Formula; Space group; Case; Method; Remark; Result
Sr₂Cu₂ZnO₂S₂; No. 139; electron carriers; r²SCAN+SOC; -; "maximum power factor divided by relaxation time at room temperature 1.9 ×10¹⁰ W/(m K² s); maximum power factor divided by relaxation time at 600 K 5.3 ×10¹⁰ W/(m K² s); maximum power factor divided by relaxation time at 900 K 9.4 ×10¹⁰ W/(m K² s)"
wurtzite-derived Mg₂SbN₃; -; at 600 K; r2SCAN meta-GGA; -; "κ_lat 18 W/(m K); lattice thermal conductivity κl in the absence of isotopic disorder 19 W/(m K); lattice thermal conductivity κL for 100 nm grains 9.4 W/(m K); thermal diffusivity due to phonons 6.6 mm²/s; constant-volume volumetric heat capacity ρc_v 2.80 MJ/(m³ K); heat-capacity-weighted anharmonic phonon linewidth as a percentage of frequency 1.2"
ordered Mg₀.₅Zn₀.₅Se; No. 115; at 600 K; r²SCAN+rVV10; -; "κ_lat 6.6 W/(m K); lattice thermal conductivity κl in the absence of isotopic disorder 6.7 W/(m K); lattice thermal conductivity κL for 100 nm grains 4.1 W/(m K); thermal diffusivity due to phonons 3.9 mm²/s; constant-volume volumetric heat capacity ρc_v 1.68 MJ/(m³ K); heat-capacity-weighted anharmonic phonon linewidth as a percentage of frequency 2.2"
Zn₃Sb₄O₆F₆; No. 217; holes; r²SCAN+SOC; -; "maximum power factor divided by relaxation time at room temperature 29 ×10¹⁰ W/(m K² s); maximum power factor divided by relaxation time at 600 K 43 ×10¹⁰ W/(m K² s); maximum power factor divided by relaxation time at 900 K 47 ×10¹⁰ W/(m K² s)"
GaGeAsSe; No. 156; holes; r²SCAN+SOC; The undoped crystal's own electrons and holes change the coefficient by 10 μV/K or more up to 10¹⁸ per cm³ at 900 K, and the second set's often at heavier doping and lower temperature too. Those values hang on the gap, and on giving electrons and holes the same relaxation time. r2SCAN usually makes a gap too narrow. HSE06 gives these bands a gap of 1.10 eV; "thermopower S with 1e+18 carriers/cm³ at room temperature 394 uV/K; thermopower S with 1e+19 carriers/cm³ at room temperature 206 uV/K; thermopower S with 1e+20 carriers/cm³ at room temperature 68 uV/K"
PbFCl-type NdSeF; -; at 600 K; r2SCAN meta-GGA; -; "wavenumber below which vibrational modes carry 50% of the heat current 68 cm-1; wavenumber below which vibrational modes carry 90% of the heat current 163 cm-1"
AlVSbO₆; No. 102; at 600 K; r²SCAN+U; -; "wavenumber below which vibrational modes carry 50% of the heat current 94 cm-1; wavenumber below which vibrational modes carry 90% of the heat current 320 cm-1"
Sc₂WO₆; No. 136; electron carriers; HSE06+SOC; -; "thermopower S with 1e+18 carriers/cm³ at room temperature -653 uV/K; thermopower S with 1e+19 carriers/cm³ at room temperature -455 uV/K; thermopower S with 1e+20 carriers/cm³ at room temperature -260 uV/K; thermopower S with 1e+21 carriers/cm³ at room temperature -83 uV/K"